Calculated properties

PBEsol ΔSCF on HSE06 geometries predicts that an N atom (bonded to 2 Al at 1.83 to 2.02 Å and 2 Ga at 1.90 Å; 4.6 Å from the defect's centre; 1.3 Å into the Al0.25Ga0.75N from the interface at the N face (000-1) of Al0.25Ga0.75N) at an N vacancy (charge 0; spin moment 1 μB; 5.8 Å into the Al0.25Ga0.75N from the interface at the N face (000-1) of Al0.25Ga0.75N) in a stack of Al0.25Ga0.75N capped with Si3N4 on its polar surfaces (remark: atoms' shifts narrowly missed their lab check; one small model of the interface) has a N 1s binding energy shift due to initial-state effects, relative to the line averaged over the Al0.25Ga0.75N interior before the defect is introduced of -0.48 eV and a N 1s core-level shift due to final-state screening, measured from the interior average of the Al0.25Ga0.75N with the defect absent of 0.19 eV. HSE06+D3(BJ) predicts that the oxygen vacancy with an added hydrogen atom near the interface of amorphous Al2O3 deposited on monolayer MoS2 (1.5 angstroms inside the Al2O3 (amorphous) from interface 1) (remark: one site in one model; the passivant doesn't stay bonded at the defect; includes a wider rearrangement of the stack; an unsure charge correction; its depth differs with its charge; this method missed its lab check) has a CTL (+3/+1) referenced to the VBM of single-layer MoS2 of 1.90 eV. LC-ωPBE-D3(BJ)/SMD//B3LYP-D4 predicts that the oxidation of the Si–Si bond in the silicon cluster model Si(SiH3)F2-SiH3 by HO2⁻ in aqueous solution (microsolvated with 1 extra H2O, 1 mol·L⁻¹ etchant, oxidation in several steps) (remark: this method missed its lab check; with so few waters the separated reactants lie too high, so the etchant seems too reactive) has a Gibbs energy of the fourth transition state relative to the separated reactants (2 Si-O bonds form, Si-Si breaks, O-O breaks and H transfer, 25 °C) of -11.4 kJ/mol and a relative free energy of the product complex (PC) at 25 °C, with the sum of the isolated reactants set to zero of -600.4 kJ mol⁻¹. r²SCAN on HSE06 geometries predicts that the (B(Si)–Sc(Si)) defect complex in 4H-silicon carbide (4H polytype, charge -1, spin 1/2, on the hexagonal site of Si and the quasi-cubic site of Si, about Cs symmetry, nucleus: B with 4 C at 1.69 to 1.82 Å, part of the defect, 1.69 Å from the atom with the most spin) (remark: in a test radical the isotropic part was over 25% off the all-electron value) has an isotropic ¹¹B hyperfine coupling constant of -25.3 MHz and a dipolar hyperfine coupling T of ¹¹B (A∥ = a_iso + 2T) of 1.51 MHz. HSE06 on r²SCAN geometries predicts that an O atom (bonded to 1 In, 2 Ga and 1 Zn; to 2 Ga and 1 Zn without the defect; 3.12 Å from the defect) at an O vacancy (charge +2; the missing O was bonded to 2 In and 1 Ga; nearest metals In at 1.4 Å, In at 2.5 Å, Zn at 2.9 Å, Ga at 3.0 Å and Zn at 3.3 Å) in amorphous 5:1:3 indium-gallium-zinc oxide (remark: such values missed their lab check; a learned potential made the glass; includes a lasting rearrangement of the glass) has a ¹⁷O quadrupole coupling C_Q (eQV_zz/h) of -2.41 MHz. r²SCAN+rVV10//rev-vdW-DF2 predicts that SiFN(CH3)2 adspecies on the Si termination of Mo5Si3(110) (remark: the same calculation in rev-vdW-DF2 missed its lab check) has a formation energy, gas references CH4, NH3, SiH4, HF and H2 of -0.74 eV. r²SCAN predicts that an O atom (bonded to 1 In, 2 Ga and 1 Zn; 2.93 Å from the defect) at interstitial H (charge +1; as a hydroxyl; nearest metals Ga at 2.4 Å, Zn at 2.5 Å, Ga at 3.2 Å, Ga at 3.3 Å and In at 3.4 Å) in amorphous InGaZnO4 (cooled at 270 K/ps) (remark: not checked against measurements; a learned potential made the glass; without the cell's charged background, about 0.2 eV higher per unit of positive charge; with the core hole its sign may differ) has an O 1s BE shift (initial state only) vs. mean O BE of the defect-free film of 0.79 eV and an initial-state chemical shift of the O 1s XPS binding energy from the same atom's defect-free value of 0.07 eV. r²SCAN+rVV10 gives Hf0.5Zr0.5O2 in the monoclinic P21/c phase (0% biaxial strain relative to the polar phase's (011) plane, lowest-energy orientation for this phase, one Hf16Zr16O64 SQS cell) an in-plane film stress, averaged over the two in-plane directions (tensile > 0) of 10.6 GPa. HSE06//r²SCAN+rVV10 gives initially clean anatase TiO2(001) after adsorption of 10.9 HBr/nm² (1.28 nm² supercell) (remark: a lower structure may exist; a rebuilt layer, which a real surface needn't reach; the starting surface has a lower form) a VBM of the upper half of the slab vs. vacuum of -7.48 eV and a LUMO level of the upper half of the slab relative to vacuum of -4.97 eV. optB88-vdW//rev-vdW-DF2 gives the dissociation of adsorbed PH into adsorbed H and P on Al-terminated Ni2Al3(10-11) (remark: not checked against measurements) a reaction energy with each species adsorbed separately of -1.14 eV. HSE06 predicts that substitutional nitrogen (N_O) near the interface in an amorphous Al2O3-on-In3GaZn2O8 stack, both layers amorphous (interface 1, depth 2.4 Å into a-In3GaZn2O8, CN(Ga) = 2, CN(Zn) = 1) (remark: one site in one model; a metastable level; the glass itself may hold the carrier; includes a wider rearrangement of the stack; not converged with the cell's size; this method missed its lab check; includes rebonding) has an energy of the vertical +1 → +2 charge transition level measured from the valence band edge of amorphous In3GaZn2O8 of 0.49 eV, a Franck-Condon shift in the final state of the +1 → +2 charge transition of 1.61 eV and a ΔQ = (Σ mi ΔR_i²)^½ between charge states +2 and +1 of 27.9 amu^½ Å. CCSD(T) with measured sublimation enthalpies and rev-vdW-DF2's formation energy of the solid gives the reaction TiCpCl3(g) + SiCl4(g) + 4 H2(g) → TiSi(s) + CpH(g) + 7 HCl(g) a ΔHr at 298 K of 5.89 eV. rev-vdW-DF2 gives O outdiffusion at Ru(10-15) (stepped surface) (least tightly bound of 15 adsorbed O per cell (14.8 per nm²), returning to its most stable surface site from its most stable site up to 2.15 Å below, with the others kept on the surface) (remark: not checked against measurements; the highest saddle may be that of a move along the surface) an overall barrier height excluding zero-point energy of 0.70 eV, a zero-point energy (ZPE) contribution to the activation barrier of -0.03 eV and a preexponential factor A at 300 °C of 7.8e+12 s⁻¹. HSE06 gives Au on Si's site next to interstitial Cr in diamond cubic Si (Fd-3m) (charge -1, spin 2, about Cs symmetry, nucleus: Au with 4 Si at 2.32 to 2.48 Å and 1 Cr at 2.59 Å, part of the defect, 2.59 Å from the atom with the most spin) (remark: transition-metal guests' couplings missed their lab check; sensitive to the k-mesh; rough, as it's sensitive to the k-mesh) an isotropic part of the ¹⁹⁷Au hyperfine tensor of 8.41 MHz and a b(¹⁹⁷Au) (A∥ = A_iso + 2b) of -2.83 MHz. PBEsol gives the band of the O-H stretch of hydrogen-bonded OH bonded to Si (one mode per cell) at the reacting site before the step O-MoOCl3* + NH3 → O-MoOCl2(NH2)* + HCl (earlier: MoOCl4 binds at O-H and loses Cl as HCl) on alpha-cristobalite SiO2 (101) surface carrying 4.9 × 10¹⁴ single silanols/cm² (1.6 nm² surface cell) (remark: not checked against measurements; rough, from few k-points) an integrated IR absorption intensity per cell, summed over both in-plane polarisations of 920 km/mol. PBEsol gives Ru_Al substitutional defect at the coincidence-site interface of Al3Sc(111) and TiN(111), the latter Ti-terminated (areal solute density 1/0.87 nm⁻², commensurate 1:4 surface cells, θ = 0°, ε(TiN) = -3.4%, -3.4%) (remark: the same calculation in r2SCAN missed its lab check; an idealized interface, with no sites tried inside the TiN; the conductor would break within itself first) a Δ(2γ_int) per solute atom in the Rice-Wang model, solute on the Al3Sc fracture surface (negative = embrittling) of 0.13 eV. rev-vdW-DF2 gives N2H4 on an otherwise clean Cu(100) surface (molecularly adsorbed at 0.99 per nm²) a closest bonding distance of adsorbate N to surface Cu of 2.13 angstrom. PBEsol ΔSCF on r²SCAN+rVV10 geometries predicts that a surface Y atom (bonded to 5 O, and to O of the adsorbate; 1.0 Å below the adsorbate-free surface's top heavy atom; one of 3 alike) beside reacted HCOOH (split into CHO2 (on Y) and H (on O)) on bixbyite Y2O3 exposing an adsorbate-free (111) plane (θ = 0.52 nm⁻²) (remark: its lab check passed, but had no case like this; other products may be lower; less sure for a transition metal in a compound) has an yttrium 3d5/2 core-electron binding energy shift (ΔCEBE) from the same level in the substrate of 0.30 eV. RPBE on r²SCAN geometries gives amorphous W64B20N16 with one W atom replaced by Re (arithmetic mean over sites) (remark: not checked against measurements; a learned potential made the glass) a substitution energy with bulk Re and bulk W as reference states of -0.06 eV. r²SCAN+rVV10//rev-vdW-DF2 predicts that the AlH(CH3)2 adsorbate on the Al3Sc(111) slab with mixed Al–Sc termination and a pre-existing adlayer of 8.6 CH3 units per nm² (supercell area of 1.16 nm²) (remark: a rough estimate, and no saddle; the path's top lies elsewhere) has a molecular penetration barrier of the covering layer, gas-phase reference of 0.41 eV. HSE06 ΔSCF on r²SCAN geometries gives a Ga atom (with a share of the trapped electrons; neighbours O at 1.91, 2.01, 2.09 and 2.29 Å; nearest metal Ga at 2.92 Å; 1.55 Å from the defect) at an O vacancy (charge 0; the missing O was bonded to 2 In and 2 Ga; nearest metals Ga at 1.6 Å, In at 2.1 Å, Ga at 2.2 Å, In at 2.4 Å and Ga at 3.4 Å) in amorphous In-Ga-O with In:Ga = 2:1 (remark: not checked against measurements; a learned potential made the glass; the structure isn't a minimum in HSE06) a gallium 2p core-level binding energy minus its mean value in the film without defects of -0.57 eV. optB88-vdW//rev-vdW-DF2 predicts that the surface reaction HI(a) → H(a) + I(a) over Si-terminated NbSi2(10-12) precovered by Si at 9.8 per nm² (supercell area of 1.53 nm²) (remark: the same calculation in rev-vdW-DF2 missed its lab check on clean surfaces' barriers; no saddle, as the path falls straight to the products; the top lies below the separated reactants or products) has an E_max(proposed path) − E(separately adsorbed products) of 1.57 eV and a barrier along the proposed path, relative to the gas-phase reactant of -0.45 eV. HSE06 on r²SCAN geometries gives a Zn atom (bonded to 5 O; 3.38 Å from the defect) at interstitial H (charge -1; as H on metal; nearest metals Zn at 1.6 Å, In at 2.0 Å, In at 3.3 Å, In at 3.3 Å and Zn at 3.4 Å) in amorphous 5:1:6 indium-gallium-zinc oxide (remark: such values missed their lab check; a learned potential made the glass; usually not the lowest form at this charge) an electric quadrupole interaction constant C_Q(⁶⁷Zn) of -4.9 MHz. a mean-field microkinetic model on optB88-vdW//rev-vdW-DF2 (worse than guessing on published processes) predicts that plasma-free ALD of Pt onto Pt(111) from (η5-C5H5)Pt(CH3)3 and N2O, dosed in that order (doses: 10 Pa for 2 s then 100 Pa for 10 s, with 5 s purges) (remark: this model missed its lab check; the precursor already loosens a ligand as it lands; the model has no sink for the precursor's carbon, so any that stays limits growth; self-limited growth) has a net Pt deposition per ALD cycle at 400 °C of 2.3 atoms/nm². PBEsol gives interstitial Zn in wurtzite GaN (P63mc) (neutral) a minimum zinc–nitrogen separation r_min of 1.99 angstrom, a Zn–N stretching force constant for the nearest N atom of 7.4 eV/Å², a Zn–N distance (2nd to 3rd nearest N atoms) of 2.16 angstrom, a radial force constant kr between Zn and each of the 2nd to 3rd closest neighbouring N atoms of 2.6 eV/Å², a minimum zinc–gallium separation r_min of 2.20 angstrom and a Zn–Ga stretching force constant for the nearest Ga atom of 12.3 eV/Å². transition-state theory on r²SCAN+rVV10 gives the reaction Si-O + CH3OH → Si-OCH3 + H-O of one molecule with one Si-O bond in vitreous HfSiO4 (for cleavage of one typical 1.63 Å bond between the Si under attack (bound to 4 O) and the departing O (bound to 1 Si and 1 Hf, bond angle 137°)) (remark: not checked against measurements; a learned potential made the glass; other bonds change too; may be several orders of magnitude too high; the search is unsure in glasses with a metal; the highest of 2 saddles; the attacked bond doesn't fully break; a higher saddle may lie on the way; no tunnelling or back reaction) a base-10 logarithm of the per-bond reaction rate in s⁻¹ under equilibrium with the gas phase (p = 1 bar, T = 25 °C) of -32.9. rev-vdW-DF2 gives the band of the antisymmetric Ru-C stretch of CH bonded to two C and Ru (2 modes per cell) at the reacting site after the step O-H* + RuCp2 → O-Ru(C5H5)* + CpH on hydroxylated α-Al2O3(0001), with 15.3 bridging OH per nm² (1.4 nm² cell) (remark: such values missed their lab check in r2SCAN+rVV10; the product may have lower forms; less sure, as it couples to atoms that were held) a mean harmonic wavenumber weighted by IR intensity of 440 cm^-1. r²SCAN+rVV10 gives the etch step *Al + *NH2 + HCl(g) + H2O(g) → *Al-Cl + H2O(g) + NH3(g) (HCl turning NH2 into NH3, with H2O as the proton's relay) on NH2/H-terminated AlN(10-10) (one NH2 per surface Al, one H per surface N) (cell area 0.93 nm²) a zero-point correction ΔE_ZPE to the energy of reaction from isolated reactants to isolated products of 0.07 eV. r²SCAN on HSE06 geometries predicts that the (Mg(C)–Si(C)) defect complex in cubic diamond (carbon) (charge +1, spin 1/2, about Cs symmetry, nucleus: Mg with 9 C at 1.82 to 2.12 Å and 1 Si at 2.23 Å, part of the defect, 1.85 Å from the atom with the most spin) (remark: probably depends on the cell's size) has a CQ(²⁵Mg) of -8.46 MHz and a spin-up minus spin-down electron count in the atom's Voronoi cell of 0.018 electrons. HSE06 ΔSCF gives an N atom (bonded to 3 Si at 1.77 to 1.81 Å; 1.5 Å from the defect's centre; 1.9 Å into the Si from the interface) at a Si vacancy (charge 0; 2.5 Å into the Si from the interface) in a stack of Si3N4/Si(001) interface (remark: atoms' shifts narrowly missed their lab check; one small model of the interface; atoms move off their sites) an EB(N 1s, with defect) − EB(N 1s, same atom without defect) of -0.09 eV. harmonic transition-state theory on rev-vdW-DF2 gives adsorbed SiF3CH3 splitting into adsorbed CH3 and SiF3 on the C54-TiSi2(131) slab (Si/Ti-terminated, axes a < b < c) (remark: this method missed its lab check on barriers; DFT didn't follow the whole path) a log10(k1/s⁻¹), forward step, T = 200 °C of 1.0, a log10(k1/s⁻¹), forward step, T = 300 °C of 2.8, a log10(k1/s⁻¹), forward step, T = 400 °C of 4.1, a log10 of the reverse reaction rate per site in s⁻¹ at unit coverages and 300 °C of 0.7 and a log10 of the reactive uptake coefficient per gas-surface collision at T = 300 °C of -6.7. r²SCAN ΔSCF gives an Al atom (bonded to 6 O at 1.76 to 2.17 Å; bonded to the added O; 3.6 Å into the amorphous Al2O3 from the electrode's outer plane) at interstitial O (1.4 Å outside the electrode's outer plane) in a stack of W(110)/a-Al2O3/W(110) stack with 6.2 extra O atoms per nm² (remark: atoms' shifts narrowly missed their lab check; one small model of the interface; the stack has a lower, rebuilt form; the frozen core made Al's shifts 12% off in test molecules) an EB(Al 2p, with defect) − EB(Al 2p, same atom without defect) of -0.15 eV.